Calculated properties

When AsK₂Li₄Sb (space group Pmm2) is calculated with r²SCAN, the energy above hull (E_hull) is 24 meV per atom, the cohesive energy of the solid is 2.38 eV atom⁻¹, the density ρ is 2.47 g/cm^3 and the formation energy per atom including spin-orbit coupling is -0.701 eV atom⁻¹. We ran r²SCAN on Ga₄La₂Ni₃Rh (space group P4̄m2) and found that its calculated energy band gap is 0.00 eV. When BRu₂SrZn₂ (space group P4/mmm) is calculated with r²SCAN, the average Sr Bader charge is 1.38 e, the average Ru Bader charge is -0.40 e, the average Zn Bader charge is -0.08 e and the average B Bader charge is -0.41 e. When LiPtI4 (space group P21/c) is calculated with r2SCAN+rVV10, the magnetic moment is 0.00 Bohr magnetons per atom. We ran r2SCAN+rVV10 on Cs₂Na₂PuS₄ (space group C2/m) and found that its absolute value of the spin moment μS at the Pu site (SOC included) is 3.85 Bohr magnetons. When A-site-ordered perovskite YCu3Mn4O12 (space group Im-3) is calculated with HSE, the calculated bandgap Eg for a single spin orientation is 3.32 eV. We ran r2SCAN+U on Ag₂CoF₇Sc (space group Imma) and found that its electron effective mass m* is 0.62 m₀. When Au₇Ga₅ (space group P1̄) is calculated with r²SCAN, the reflectance (λ = 450 nm) is 65 %, the reflectance (λ = 550 nm) is 72 %, the reflectance (λ = 633 nm) is 73 % and the reflectance (λ = 650 nm) is 73 %. We ran r²SCAN on Hf6PdBi2 (space group P-62m) and found that its occupation n_5d per Hf atom is 3.1, its barycentre of the filled part of the Hf 5d band referenced to the Fermi energy is -1.95 eV, its occupation n_4d per Pd atom is 9.0, its barycentre of the filled part of the Pd 4d band referenced to the Fermi energy is -4.54 eV, its occupation n_6s per Bi atom is 1.5 and its barycentre of the filled part of the Bi 6s band referenced to the Fermi energy is -12.14 eV. We ran r2SCAN+U on Ca2CoF6 (space group P21/c) and found that its Bader volume averaged over Ca sites is 11.8 Å³, its Bader volume averaged over Co sites is 8.9 Å³ and its Bader volume averaged over F sites is 15.1 Å³. When Fe4O2(O3)(AsO4)3(O2)2 (space group Cmm2) is calculated with r2SCAN+U, the nearest-neighbour O–O distance is 1.20 Å, the minimum arsenic–oxygen bond distance d_min is 1.67 Å and the minimum iron–oxygen bond distance d_min is 1.85 Å. We ran r2SCAN+rVV10 on Au₃MgSb₄Sr₂ (space group P4̄m2) and found that its reflectance (λ = 450 nm) is 45 %, its reflectance (λ = 550 nm) is 44 %, its reflectance (λ = 633 nm) is 43 % and its reflectance (λ = 650 nm) is 42 %. When As₃BiPd₄ (space group Imm2) is calculated with r²SCAN, the occupation n_4d per Pd atom is 9.2, the barycentre of the filled part of the Pd 4d band referenced to the Fermi energy is -3.66 eV, the occupation n_6s per Bi atom is 1.9, the barycentre of the filled part of the Bi 6s band referenced to the Fermi energy is -10.96 eV, the occupation n_6p per Bi atom is 2.9 and the barycentre of the filled part of the Bi 6p band referenced to the Fermi energy is -3.48 eV. We ran r²SCAN on Bi₂SnTi₆ (space group P6̄2m) and found that its C11 is 155 GPa, its C12 is 113 GPa, its C13 is 77.4 GPa, its C33 is 142 GPa and its C44 is 42.9 GPa. We ran r²SCAN on CaRh₂Y₂ (space group P4/mbm) and found that its minimum yttrium–rhodium bond distance d_min is 2.93 Å and its minimum calcium–rhodium bond distance d_min is 3.05 Å. We ran r2SCAN+rVV10 on Cs2Cu2NbTe4 (space group C222) and found that its density of states at the Fermi level with spin-orbit coupling is 0.24 per eV per atom. We ran r²SCAN on BaRh₂Zn (space group Pmmn) and found that its electric field gradient (EFG) Vzz at barium nuclei is -15.1 ×10²¹ V/m², its ηQ(Ba) is 0.31, its absolute value of the nuclear quadrupole coupling constant of barium is 86.3 MHz, its highest NQR transition frequency for Ba is 43.8 MHz, its electric field gradient (EFG) Vzz at rhodium nuclei is 1.69 ×10²¹ V/m² and its ηQ(Rh) is 0.35. We ran r²SCAN on ZnTi4N2S (space group P-6m2) and found that its cell volume per atom is 12.6 Å³/atom. When RbZnSbCl6 (space group P312) is calculated with r2SCAN+rVV10, the minimum zinc–chlorine bond distance d_min is 2.47 Å, the minimum antimony–chlorine bond distance d_min is 2.66 Å and the minimum rubidium–chlorine bond distance d_min is 3.23 Å. When BiCsTl₂ (space group Pmmn) is calculated with r2SCAN+rVV10, the wavelength of the reflectance dip is 660 nm and the reflectance at the dip is 45 %. When HfMn₃Nb₂ (space group P4/mmm) is calculated with r²SCAN, the saturation magnetization is 0.045 T and the Fermi-level spin polarization is -57 %. We ran r²SCAN on FeRh₅Ti₄ (space group P4/mmm) and found that its CIE 1976 lightness is 75, its a* value is 0.00, its colour coordinate b* is -2 and its chroma (C*ab) is 2. We ran r²SCAN on CsH₅Rb₂Zn (space group I4/mcm) and found that its formation enthalpy is -0.32 eV atom⁻¹. When AuBa₂Ga₄Pd₃ (space group P4̄m2) is calculated with r²SCAN, the unscreened Drude plasma energy is 4.22 eV, the minimum unscreened ħω_p over polarizations is 2.93 eV, the position of the lowest plasmon resonance is 11.10 eV, the quasi-static Q_LSPR (−ε1/ε2) at 633 nm is 0.91, the solar absorptivity of the opaque material is 31 % and the light transmittance τv of a 10 nm layer is 35 %.